hydroxylated alpha-phase Al2O3 (0001) with 15.3 × 10¹⁴ bridging OH groups per cm², O atom (in CH3O3S; bonded to S, and to Al of the surface; accepting an H bond from O) of the adsorbed product of the step OH* + MeSO3H → O3SMe* + H2O, coverage 0.73 per nm² | r2SCAN+rVV10 (remark: the product may have lower forms) | bond length O-S 1.52 Å | bond length O-Al (to the surface) 1.94 Å | hydrogen-bond length from H to its acceptor (accepted from O) 2.26 Å | height above the adsorbate-free surface's top heavy atom 0.3 Å
beta-Si3N4 (space group P63/m), V on Si's site, charge -1, 2 unpaired electrons, no free-carrier scattering, averaged over directions | HSE06 (partly with r2SCAN force constants) + T-matrix and Boltzmann transport (remark: the same calculation in r2SCAN missed its lab check on dopants that give free carriers; the defect's scattering is probably a little low; leaves out scattering by the defect's spin or reorientation; this method makes the pure crystal's conductivity far too high) | lattice thermal conductivity at 300 K (1e17 defects/cm³) 204 W/(m K) | lattice thermal conductivity at 300 K (1e18 defects/cm³) 198 W/(m K) | lattice thermal conductivity at 300 K (1e19 defects/cm³) 164 W/(m K) | lattice thermal conductivity at 300 K (1e20 defects/cm³) 85.0 W/(m K) | lattice thermal conductivity at 300 K (1e21 defects/cm³) 33.3 W/(m K)
gas-phase dissociative ionization e⁻ + GeH2Me2 → GeH2Me⁺ + CH3 + 2 e⁻ | PBE0-D3(BJ)//ωB97X-D3(BJ) (remark: not checked against measurements) | thermochemical threshold energy at 0 K 10.59 eV
clean (110) surface of NiAl, reaction [C6H6N]* + MoCl5 → Cl* + [C6H6N]MoCl4 at a full inhibitor layer of aniline (bound by aniline → C6H6N* + ½ H2; 4.3 per nm²), 0.92 nm² cell, gas at 10 Pa | transition-state theory on rev-vdW-DF2//r2SCAN+rVV10 (remark: not checked against measurements; other bonds change too; with estimated vibrations) | Arrhenius activation energy of desorption of the gaseous product (400 °C) 0.82 eV | log10 of the rate constant of desorption of the gaseous product in s⁻¹ (400 °C) 12.8
initially bare α-quartz SiO2(0001), closed by siloxane bridges, after adsorbing 7.0 HBr per nm², 1.44 nm² cell | r2SCAN+rVV10 (remark: a rebuilt layer, which a real surface needn't reach) | highest occupied level of the slab's upper half (relative to vacuum) -7.06 eV | lowest unoccupied level of the slab's upper half (relative to vacuum) -3.19 eV
Ru (space group P63/mmc), in biaxial tension in (10-10), equal strains in the plane, free along its normal | r2SCAN | distance between the Ru-Ru neighbours that the load stretches most (at 0% biaxial strain) 2.704 Å | distance between the Ru-Ru neighbours that the load stretches most (at 0.8% biaxial strain) 2.726 Å | distance between the Ru-Ru neighbours that the load stretches most (at 2% biaxial strain) 2.758 Å | distance between the Ru-Ru neighbours that the load stretches most (at 4% biaxial strain) 2.812 Å
amorphous InGaZnO4, O atom (bonded to 1 In and 2 Ga; 3.16 Å from the defect) at an O vacancy holding one H (charge -1; as H on metal; the missing O was bonded to 3 In and 1 Ga; nearest metals In at 2.1 Å, In at 2.3 Å, Ga at 2.4 Å, In at 2.6 Å and Ga at 3.7 Å) | HSE06 on r2SCAN geometries (remark: such values missed their lab check; a learned potential made the glass; metals trap two of the electrons, and in HSE06 such forms are almost never as stable as charge +1) | quadrupole coupling C_Q of ¹⁷O 5.78 MHz
gas-phase reaction Y(OiPr)3 → Y(OH)(OiPr)2 + propene | transition-state theory on r2SCAN-D4//PBE0-D3(BJ) (remark: not checked against measurements) | log10 of the high-pressure rate constant in s⁻¹ (200 °C) -16.2 | log10 of the high-pressure rate constant in s⁻¹ (300 °C) -11.1 | log10 of the high-pressure rate constant in s⁻¹ (400 °C) -7.4
gas-phase reaction TaCl4(OEt) → TaCl4(OH) + C2H4 | transition-state theory on PBE0-D3(BJ) (remark: not checked against measurements) | log10 of the high-pressure rate constant in s⁻¹ (200 °C) -9.5 | log10 of the high-pressure rate constant in s⁻¹ (300 °C) -5.4 | log10 of the high-pressure rate constant in s⁻¹ (400 °C) -2.5
gas-phase dissociative ionization e⁻ + GaMe2(O2CH) → GaMe2⁺ + O2CH + 2 e⁻ | CCSD(T)//ωB97X-D3(BJ) (remark: not checked against measurements) | thermochemical threshold energy at 0 K 11.24 eV
parallel-stacked PtSe2 (top)/GaSe (bottom) bilayer in the AbbA BcA configuration, sites lettered from the bottom, anions in capitals, strained to a common lattice | r2SCAN+rVV10 (remark: not checked against measurements) | interlayer spacing between the facing atomic planes 3.172 Å | electrostatic potential step (vacuum above minus below) -211.0 mV | interlayer shear mode of rigid layers 14.0 cm-1 | interlayer breathing mode of rigid layers 23.8 cm-1 | electron transfer from the lower layer to the upper 6.19 ×10¹² cm⁻²
interstitial O near the interface of HfO2/SiO2 on Si(001), 0.6 Å into the Si from interface 1, the upper (001) face of Si against SiO2, bonded to 2 Si at charge 0, bonded to 2 Si at charge -2 | HSE06 (remark: one site in one model; shallow levels aren't counted) | stable charge across the gap of Si 0.00 e
(3-aminopropyl)triethoxysilane adsorbed on bare Mo(110), coverage 0.65 per nm², intact | rev-vdW-DF2 (remark: the same calculation in r2SCAN+rVV10 missed its lab check) | adsorption energy (negative if bound) -2.43 eV
the gas-phase ion-pair formation e⁻ + SnCl3(OSiH3) → SnCl2(OSiH3)⁺ + Cl⁻ + e⁻ | r2SCAN-D4//ωB97X-D3(BJ) (remark: not checked against measurements) | thermochemical threshold energy at 0 K 8.46 eV
the gas-phase reaction TaHCl4 → TaHCl3 + Cl | a collision-limit estimate on PBE0-D3(BJ) (remark: not checked against measurements) | log10 of an upper bound on the high-pressure rate constant in s⁻¹ (200 °C) -25.1 | log10 of an upper bound on the high-pressure rate constant in s⁻¹ (300 °C) -17.7 | log10 of an upper bound on the high-pressure rate constant in s⁻¹ (400 °C) -12.5
HNEt2 adsorbed on Si(100)-(2×1), with one Cl on each dimer atom, coverage 0.85 per nm², intact | r2SCAN+rVV10 | shortest nonbonded distance from adsorbate N to surface Cl 3.23 Å
gaseous RhCp(thf), name: (cyclopentadienyl)(tetrahydrofuran)rhodium | ωB97X-D3(BJ) | Hirshfeld charge on the Rh atom 0.14 e | Hirshfeld charge on the cyclopentadienyl ligand -0.30 e | Hirshfeld charge on the tetrahydrofuran ligand 0.15 e | Hirshfeld spin population on the Rh atom 1.58 | Hirshfeld spin population on the cyclopentadienyl ligand 0.36 | Hirshfeld spin population on the tetrahydrofuran ligand 0.06
Sn substituting for Al at the (101)[010] symmetric tilt grain boundary in θ-CuAl2, 1.08 solute atoms per nm² | r2SCAN (remark: a lower structure of the clean boundary exists) | shortest Sn-Cu distance 2.56 Å | shortest Sn-Al distance 2.97 Å | expansion normal to the boundary, relative to the clean one 0.06 Å
Ge vacancy near the interface of SiO2 on relaxed Si0.75Ge0.25(001), 7.9 Å into the Si0.75Ge0.25 from interface 1, at a site bonded to 1 Ge + 3 Si | TASK (remark: one site in one model; not converged with the cell's size; the same calculation in HSE06 missed its lab check) | transition level above valence band of Si0.75Ge0.25 (-1/-2) 0.69 eV
W at an Ta site in a-Ta4N, mean over sites | RPBE on r2SCAN geometries (remark: not checked against measurements; a learned potential made the glass) | substitution energy (against bulk W and bulk Ta) 0.49 eV
a-InGaO (In:Ga = 3:1), O atom (bonded to 2 In and 1 Ga; 2.80 Å from the defect) at interstitial H (charge -1; as H on metal; nearest metals In at 1.8 Å, In at 1.9 Å, Ga at 3.1 Å, In at 3.2 Å and In at 3.4 Å) | r2SCAN (remark: not checked against measurements; a learned potential made the glass; usually not the lowest form at this charge; includes a lasting rearrangement of the glass; without the cell's charged background, about 0.2 eV higher per unit of positive charge; with the core hole its sign may differ) | initial-state O 1s binding-energy shift (relative to its element's mean in the defect-free film) -0.38 eV | initial-state O 1s binding-energy shift (relative to the same atom without the defect) -0.02 eV
amorphous In-Ga-Zn oxide (In:Ga:Zn = 2:1:2), In atom (neighbours O at 2.06, 2.11, 2.12, 2.14 and 2.18 Å; nearest metal Zn at 3.00 Å; 4.64 Å from the defect) at an O vacancy (charge +1; the missing O was bonded to 3 In and 1 Zn; nearest metals In at 2.0 Å, Zn at 2.1 Å, In at 2.2 Å, In at 2.6 Å and Zn at 3.6 Å) | r2SCAN (remark: not checked against measurements; a learned potential made the glass; this method's Ga and In couplings were 30 to 70% too small in two measured radicals; the isotropic part lacks core polarization; this form is never the stable one in HSE06) | isotropic ¹¹⁵In hyperfine coupling 90.9 MHz | principal ¹¹⁵In hyperfine value (smallest in size) 86.4 MHz | principal ¹¹⁵In hyperfine value (middle in size) 86.7 MHz | principal ¹¹⁵In hyperfine value (largest in size) 99.5 MHz
reaction (Cp)* → CHCHCHCHCH* on Rh(111) precovered with 4.0 CO per nm², 1.01 nm² cell | rev-vdW-DF2 (remark: this method missed its lab check on clean surfaces' barriers) | activation barrier from the adsorbed reactant 1.14 eV | reverse activation barrier from the adsorbed product 0.65 eV | energy of the transition state less that on the clean surface, both relative to the gas -0.28 eV
MoO2Cl2 adsorbed on hydroxylated monoclinic HfO2(-111) with 2.3 × 10¹⁴ terminal and 2.3 × 10¹⁴ bridging OH per cm², coverage 0.76 per nm², intact | RPA+rSE@PBEsol//r2SCAN+rVV10 (remark: not checked against measurements) | adsorption energy (negative if bound) -2.51 eV
W(110) (clean surface), C atom (in C8H23N4Ti; bonded to 3 H and N; one of 6 alike) of reacted Ti(NMe2)4 (split into C8H23N4Ti (on W) and H (on W)), coverage 0.88 per nm² | PBEsol ΔSCF on r2SCAN+rVV10 geometries (remark: not checked against measurements; other products may be lower; the hole is probably overscreened in this small cell; a charge-transfer final state, so the main line may lie higher) | core-level C 1s binding-energy shift (relative to C bonded to 3 H and N in gaseous Ti(NMe2)4, after adding the adsorbate-free surface's work function) 0.54 eV
the reaction Ti(CH3)(NH2)Cl3* → Ti(NH2)Cl3* + CH3* on N/Ti-terminated TiN(100) | r2SCAN+rVV10//rev-vdW-DF2 (remark: the same calculation in rev-vdW-DF2 missed its lab check) | activation barrier from the adsorbed reactant 1.14 eV
Si(001)-(2×1):H surface, apart from the reacting sites, reaction SiH3Cl(g) → SiH3* + Cl* (dissociative adsorption; SiH3 goes to the Ge atom and Cl to the Si atom) at neighbouring atoms of two dimers in one row (bare Si and bare Ge), 2.36 nm² cell | r2SCAN+rVV10 | Si-Ge distance at the transition state (a bond that the reaction forms) 2.93 Å | Cl-Si distance at the transition state (a bond that the reaction forms) 2.31 Å | Si-Cl distance at the transition state (a bond that the reaction breaks) 2.28 Å | lower bound on the transition state's imaginary frequency 191 cm-1
hexagonal BaAu5 (space group P6/mmm), r2SCAN structure | r2SCAN + SOC + Boltzmann transport with a constant mean free path (remark: not checked against measurements) | transverse orbital magnetoresistance Δρ/ρ (averaged over three axes, with field times mean free path at 100 T nm) 3.0 % | transverse orbital magnetoresistance Δρ/ρ (averaged over three axes, with field times mean free path at 1000 T nm) 73 % | longitudinal orbital magnetoresistance Δρ/ρ (averaged over three axes, with field times mean free path at 100 T nm) 1.5 % | longitudinal orbital magnetoresistance Δρ/ρ (averaged over three axes, with field times mean free path at 1000 T nm) 29 %
the gas-phase dissociative ionization e⁻ + NiCp → Ni⁺ + Cp + 2 e⁻ | PBE0-D3(BJ)//ωB97X-D3(BJ) (remark: not checked against measurements) | thermochemical threshold energy at 0 K 10.52 eV
GaP, Cl_i | HSE06 (remark: a lower state may be missing; this method missed its lab check) | highest stable charge 1 e | lowest stable charge -1 e
step Si3H8* + Br* → SiH3SiH2SiH2* + HBr* on the Si-terminated (112) facet of the tetragonal phase of WSi2 | r2SCAN+rVV10//rev-vdW-DF2 (remark: not checked against measurements) | reaction energy (each species adsorbed separately) 0.65 eV
thermal ALD of Ir on Ir(111) from Ir(CH2CHCHCH2)Cp, then O2, then NH3, doses: 10 Pa for 2 s then 100 Pa for 10 s then 100 Pa for 10 s, with 5 s purges | a mean-field microkinetic model on RPBE//rev-vdW-DF2 (worse than guessing on published processes) (remark: this model missed its lab check; the model has no sink for the precursor's carbon, so any that stays limits growth; etching; that may be false, as this functional puts deposition too far uphill; etching may be this functional's error) | net Ir growth per cycle (100 °C) -40 atoms/nm² | net Ir growth per cycle (200 °C) -620 atoms/nm² | net Ir growth per cycle (300 °C) -4100 atoms/nm² | net Ir growth per cycle (400 °C) -41000 atoms/nm²